Simulation summary

| formula | symmetry | functional | result | lab value |
|---|---|---|---|---|
| CsNbB<sub>2</sub>O<sub>6</sub> | No. 31 | MS2 | calculated energy gap 3.64 eV | - |
| fcc gold | - | DFT (PBEsol) | cell parameter a 4.082 Å | a = 4.07 Å (face-centered cubic, 293 K, printed as angstrom, possibly old kX scale) |